First-principles data

cesium chloride in Pm-3m, (110) face, film thickness 8.4 Å by DFT (r2SCAN) -> calculated band gap 5.24 eV; vs measured: bulk CsCl (Pm-3m): band gap = 8.0 eV
tetragonal VIr, (110) face, film thickness 9.6 Å by DFT (PBEsol) -> calculated band gap 0.00 eV
NiAgCu2 in P21/m, (010) surface, 7.9 Å film by DFT (PBE) -> calculated band gap 0.00 eV
In2Al2PAs3 in Cm, (010) surface, 6.1 Å film by HSE06@PBE -> calculated band gap 0.97 eV
θ-Al2O3 in C2/m, (100) surface, 17.4 Å film by rev-vdW-DF2 -> calculated band gap 4.30 eV; vs measured: bulk Al2O3 (θ, C2/m): band gap = 7.4 eV
Ni3Cu3SeS5 in P3m1 by DFT (r2SCAN) -> calculated band gap 0.00 eV
ordered In0.5Ga0.5Te in P63mc, two-dimensional structure, thickness of 3 layers by r2SCAN+D3(BJ)-ATM -> calculated band gap 0.93 eV
InBAlAs3 in Imm2, (100) face, film thickness 5.7 Å by DFT (r2SCAN) -> calculated band gap 0.00 eV
Al3Ag, (010)-oriented slab, thickness ≈ 12 Å, indexed as {110} in the underlying cubic cell, Ni substituted for the outermost Ag by DFT (PBE) -> calculated band gap 0.00 eV
AlGaInAs3 in P3m1, (11-20) face, film thickness 10.4 Å by DFT (PBE) -> calculated band gap 0.91 eV
kotulskite (palladium monotelluride) in P63/mmc, (11-20) face, film thickness 10.5 Å by DFT (LDA) -> calculated band gap 0.00 eV; vs measured: bulk PdTe (NiAs type, P63/mmc): band gap = 0 eV (a metal, no gap)
Li2SbNbO6 in R-3 by rSCAN -> calculated band gap 3.04 eV